wurtzite Al0.75Sc0.25N with Zn on 18.8% of the cation sites and compensating vacancies on 6.25% of the N sites, stress-free, one quasi-random Al27Sc12Zn9N45 cell, single domain by LDA (remark: not checked against measurements) → elastic constant C11 258 GPa, elastic constant C12 134 GPa, elastic constant C13 114 GPa, elastic constant C33 170 GPa, elastic constant C44 78 GPa
wz-Al0.67Sc0.33N:Zn,Hf with 8.33% Zn and 8.33% Hf as percentages of all cation sites, zero stress, one Al24Sc16Hf4Zn4N48 special quasirandom structure (SQS), single-domain by HSE06 (remark: not checked against measurements) → elastic constant C11 287 GPa, elastic constant C12 151 GPa, elastic constant C13 135 GPa, elastic constant C33 161 GPa, elastic constant C44 100 GPa
wurtzite GaN with Ca on 8.33% of the cation sites and Si on 8.33% of the cation sites, stress-free, one quasi-random Ga40Ca4Si4N48 cell, single domain by r2SCAN+rVV10 (remark: not checked against measurements) → elastic constant C11 320 GPa, elastic constant C12 128 GPa, elastic constant C13 105 GPa, elastic constant C33 343 GPa, elastic constant C44 83 GPa
polar orthorhombic (Pca21) HfO2 with N on 6.25% of the anion sites and compensating vacancies on 3.12% of the O sites, stress-free, Hf32O58N4 cell, single domain, axis 1 the long one and 3 along the polarization as counted from fluorite by HSE06 (remark: not checked against measurements) → elastic constant C11 360 GPa, elastic constant C22 437 GPa, elastic constant C33 433 GPa, elastic constant C23 140 GPa, elastic constant C13 104 GPa, elastic constant C12 138 GPa
wz-GaN:Be,Sn with 4.17% Be and 4.17% Sn as percentages of all cation sites, zero stress, one Ga44Be2Sn2N48 special quasirandom structure (SQS), single-domain by r2SCAN (remark: not checked against measurements) → elastic constant C11 355 GPa, elastic constant C12 129 GPa, elastic constant C13 94 GPa, elastic constant C33 390 GPa, elastic constant C44 96 GPa
wz-AlN:In,Gd with 16.7% In and 16.7% Gd as percentages of all cation sites, zero stress, one Al32In8Gd8N48 special quasirandom structure (SQS), single-domain by PBEsol (remark: not checked against measurements) → elastic constant C11 265 GPa, elastic constant C12 125 GPa, elastic constant C13 109 GPa, elastic constant C33 263 GPa, elastic constant C44 73 GPa
wurtzite Zn0.67Mg0.33O doped with Y (8.33% of cation sites), charge-compensated by cation vacancies (4.17% of cation sites), zero stress, one Zn26Mg16Y4O48 special quasirandom structure (SQS), single-domain by LDA (remark: not checked against measurements) → elastic constant C11 190 GPa, elastic constant C12 115 GPa, elastic constant C13 106 GPa, elastic constant C33 168 GPa, elastic constant C44 40 GPa
wurtzite-structure AlN with 16.7% of its cation sites occupied by B, (0001) film, -3% epitaxial strain, one Al40B8N48 SQS supercell, single-domain state by PBEsol (remark: not checked against measurements; linear only in small strains) → elastic constant C11 477 GPa, elastic constant C12 194 GPa, elastic constant C13 118 GPa, elastic constant C33 339 GPa, elastic constant C44 109 GPa
orthorhombic (oIII, Pca2_1) ZrO2 with 3.12% of its oxygen sites left vacant without charge compensation, monodomain (001) epilayer, biaxial strain ε_∥ = 0%, Zr32O62 cell, longest lattice axis as 1, direction of P from the fluorite parent as 3 by LDA (remark: not checked against measurements) → elastic constant C11 392 GPa, elastic constant C22 373 GPa, elastic constant C33 326 GPa, elastic constant C23 123 GPa, elastic constant C13 125 GPa, elastic constant C12 167 GPa
polar orthorhombic (Pca21) ZrO2 with Ca on 3.12% of the cation sites and compensating vacancies on 1.56% of the O sites, film orientation (111), biaxial strain -2%, alloy model: one Zr31CaO63 SQS, domain state: single, tensor axes: 1 = long axis, 3 = P direction from the fluorite reference by r2SCAN (remark: not checked against measurements) → elastic constant C11 389 GPa, elastic constant C22 386 GPa, elastic constant C33 378 GPa, elastic constant C23 131 GPa, elastic constant C13 127 GPa, elastic constant C12 161 GPa
polar orthorhombic (Pca21) Hf0.5Zr0.5O2 with La on 6.25% of the cation sites and compensating vacancies on 1.56% of the O sites, film orientation (001), biaxial strain +2%, alloy model: one Hf15Zr15La2O63 SQS, domain state: single, tensor axes: 1 = long axis, 3 = P direction from the fluorite reference by PBEsol (remark: not checked against measurements) → elastic constant C11 226 GPa, elastic constant C22 327 GPa, elastic constant C33 320 GPa, elastic constant C23 103 GPa, elastic constant C13 71 GPa, elastic constant C12 71 GPa
polar orthorhombic (Pca21) HfO2, (011) film at -3% biaxial strain, single domain, axis 1 the long one and 3 along the polarization as counted from fluorite by r2SCAN (remark: not checked against measurements) → elastic constant C11 483 GPa, elastic constant C22 466 GPa, elastic constant C33 436 GPa, elastic constant C23 158 GPa, elastic constant C13 155 GPa, elastic constant C12 199 GPa
Y,Ti-codoped polar orthorhombic (Pca2_1) ZrO2 with Y on 12.5% and Ti on 6.25% of the cation sites and compensating vacancies on 3.12% of the O sites, σ = 0, Zr26Y4Ti2O62 SQS (one configuration), monodomain, direction 1 = longest axis, direction 3 = +P defined from the fluorite structure by LDA (remark: not checked against measurements; the polar phase is strongly distorted) → elastic constant C11 351 GPa, elastic constant C22 393 GPa, elastic constant C33 382 GPa, elastic constant C23 136 GPa, elastic constant C13 116 GPa, elastic constant C12 148 GPa
wz-GaN:Zn,Ti with 8.33% Zn and 8.33% Ti as percentages of all cation sites, zero stress, one Ga40Zn4Ti4N48 special quasirandom structure (SQS), single-domain by PBEsol (remark: not checked against measurements) → elastic constant C11 320 GPa, elastic constant C12 131 GPa, elastic constant C13 101 GPa, elastic constant C33 338 GPa, elastic constant C44 82 GPa
polar orthorhombic (Pca21) ZrO2 with In on 12.5% of the cation sites and Ta on 12.5% of the cation sites, stress-free, one quasi-random Zr24In4Ta4O64 cell, single domain, axis 1 the long one and 3 along the polarization as counted from fluorite by HSE06 (remark: not checked against measurements) → elastic constant C11 256 GPa, elastic constant C22 378 GPa, elastic constant C33 369 GPa, elastic constant C23 121 GPa, elastic constant C13 63 GPa, elastic constant C12 100 GPa
wz-GaN:Zn,Ti with 8.33% Zn and 8.33% Ti as percentages of all cation sites, (0001) film, -2% epitaxial strain, one Ga40Zn4Ti4N48 SQS supercell, single-domain state by r2SCAN+rVV10 (remark: not checked against measurements) → elastic constant C11 367 GPa, elastic constant C12 167 GPa, elastic constant C13 116 GPa, elastic constant C33 401 GPa, elastic constant C44 82 GPa
polar orthorhombic (Pca21) Hf0.5Zr0.5O2 with Lu on 6.25% of the cation sites and compensating vacancies on 1.56% of the O sites, film orientation (111), biaxial strain -2%, alloy model: one Hf15Zr15Lu2O63 SQS, domain state: single, tensor axes: 1 = long axis, 3 = P direction from the fluorite reference by r2SCAN+rVV10 (remark: not checked against measurements) → elastic constant C11 419 GPa, elastic constant C22 405 GPa, elastic constant C33 394 GPa, elastic constant C23 140 GPa, elastic constant C13 142 GPa, elastic constant C12 181 GPa
orthorhombic (oIII, Pca2_1) HfO2 with 3.12% of its oxygen sites left vacant without charge compensation, monodomain (001) epilayer, biaxial strain ε_∥ = 0%, Hf32O62 cell, longest lattice axis as 1, direction of P from the fluorite parent as 3 by PBEsol (remark: not checked against measurements) → elastic constant C11 387 GPa, elastic constant C22 383 GPa, elastic constant C33 357 GPa, elastic constant C23 124 GPa, elastic constant C13 116 GPa, elastic constant C12 152 GPa
wurtzite-structure GaN with 41.7% of its cation sites occupied by In, zero stress, one Ga28In20N48 special quasirandom structure (SQS), single-domain by LDA (remark: not checked against measurements) → elastic constant C11 293 GPa, elastic constant C12 127 GPa, elastic constant C13 101 GPa, elastic constant C33 321 GPa, elastic constant C44 72 GPa
Pca2₁ ZrO2 with 6.25% Si on the cation sites, film orientation (111), biaxial strain +1%, alloy model: one Zr30Si2O64 SQS, domain state: single, tensor axes: 1 = long axis, 3 = P direction from the fluorite reference by LDA (remark: not checked against measurements) → elastic constant C11 306 GPa, elastic constant C22 353 GPa, elastic constant C33 376 GPa, elastic constant C23 126 GPa, elastic constant C13 109 GPa, elastic constant C12 108 GPa
Pca2₁ ZrO2 with Al on 6.25% and Ta on 6.25% of the cation sites, σ = 0, Zr28Al2Ta2O64 SQS (one configuration), monodomain, direction 1 = longest axis, direction 3 = +P defined from the fluorite structure by PBEsol (remark: not checked against measurements) → elastic constant C11 317 GPa, elastic constant C22 366 GPa, elastic constant C33 366 GPa, elastic constant C23 125 GPa, elastic constant C13 95 GPa, elastic constant C12 123 GPa
wurtzite-structure GaN with 33.3% of its cation sites occupied by Y, (0001) film, +1% epitaxial strain, one Ga32Y16N48 SQS supercell, single-domain state by r2SCAN+rVV10 (remark: not checked against measurements) → elastic constant C11 229 GPa, elastic constant C12 124 GPa, elastic constant C13 113 GPa, elastic constant C33 208 GPa, elastic constant C44 68 GPa
wurtzite-structure GaN with 16.7% of its cation sites occupied by Y, (0001) film, +2% epitaxial strain, one Ga40Y8N48 SQS supercell, single-domain state by PBEsol (remark: not checked against measurements) → elastic constant C11 253 GPa, elastic constant C12 107 GPa, elastic constant C13 100 GPa, elastic constant C33 240 GPa, elastic constant C44 79 GPa
wz-AlN:Sr,Sn with 4.17% Sr and 4.17% Sn as percentages of all cation sites, zero stress, one Al44Sr2Sn2N48 special quasirandom structure (SQS), single-domain by r2SCAN+rVV10 (remark: not checked against measurements) → elastic constant C11 363 GPa, elastic constant C12 134 GPa, elastic constant C13 108 GPa, elastic constant C33 345 GPa, elastic constant C44 107 GPa
wurtzite-structure Al0.75Sc0.25N with 8.33% of its cation sites occupied by B, (0001) film, 0% epitaxial strain, one Al32Sc12B4N48 SQS supercell, single-domain state by LDA (remark: not checked against measurements) → elastic constant C11 297 GPa, elastic constant C12 144 GPa, elastic constant C13 126 GPa, elastic constant C33 224 GPa, elastic constant C44 98 GPa
zirconium-doped Pca2_1 HfO2 (50% of cation sites) with the dopants filling neighbouring cation planes perpendicular to the polar c axis successively, at zero stress, Hf16Zr16O64 supercell without domain walls, tensor axes: 1 long axis, 3 along P (P = 0 in fluorite) by LDA (remark: not checked against measurements) → elastic constant C11 419 GPa, elastic constant C22 407 GPa, elastic constant C33 388 GPa, elastic constant C23 137 GPa, elastic constant C13 133 GPa, elastic constant C12 171 GPa
Pca2_1 HfO2:V with 12.5% V and 3.12% charge-compensating vacancies, both on the cation sublattice, σ = 0, Hf27V4O64 SQS (one configuration), monodomain, direction 1 = longest axis, direction 3 = +P defined from the fluorite structure by r2SCAN (remark: not checked against measurements) → elastic constant C11 235 GPa, elastic constant C22 340 GPa, elastic constant C33 330 GPa, elastic constant C23 116 GPa, elastic constant C13 59 GPa, elastic constant C12 101 GPa
wz-AlN:Ca,Si with 16.7% Ca and 16.7% Si as percentages of all cation sites, (0001) film, +1% epitaxial strain, one Al32Ca8Si8N48 SQS supercell, single-domain state by PBEsol (remark: not checked against measurements) → elastic constant C11 281 GPa, elastic constant C12 115 GPa, elastic constant C13 99 GPa, elastic constant C33 260 GPa, elastic constant C44 89 GPa
polar orthorhombic (Pca21) ZrO2 with Sc on 6.25% of the cation sites and V on 6.25% of the cation sites, stress-free, one quasi-random Zr28Sc2V2O64 cell, single domain, axis 1 the long one and 3 along the polarization as counted from fluorite by HSE06 (remark: not checked against measurements; the polar phase is strongly distorted) → elastic constant C11 253 GPa, elastic constant C22 369 GPa, elastic constant C33 379 GPa, elastic constant C23 129 GPa, elastic constant C13 76 GPa, elastic constant C12 103 GPa
wurtzite Al0.67Sc0.33N with Zn on 4.17% of the cation sites and Hf on 4.17% of the cation sites, stress-free, one quasi-random Al28Sc16Hf2Zn2N48 cell, single domain by PBEsol (remark: not checked against measurements) → elastic constant C11 284 GPa, elastic constant C12 149 GPa, elastic constant C13 135 GPa, elastic constant C33 165 GPa, elastic constant C44 93 GPa
wurtzite Zn0.67Mg0.33O doped with Al (12.5% of cation sites), charge-compensated by cation vacancies (6.25% of cation sites), zero stress, one Zn23Mg16Al6O48 special quasirandom structure (SQS), single-domain by r2SCAN+rVV10 (remark: not checked against measurements) → elastic constant C11 191 GPa, elastic constant C12 109 GPa, elastic constant C13 93 GPa, elastic constant C33 155 GPa, elastic constant C44 43 GPa
wurtzite-structure Al0.67Sc0.33N with 16.7% of its cation sites occupied by Y, (0001) film, +2% epitaxial strain, one Al24Sc16Y8N48 SQS supercell, single-domain state by PBEsol (remark: not checked against measurements) → elastic constant C11 237 GPa, elastic constant C12 144 GPa, elastic constant C13 124 GPa, elastic constant C33 126 GPa, elastic constant C44 109 GPa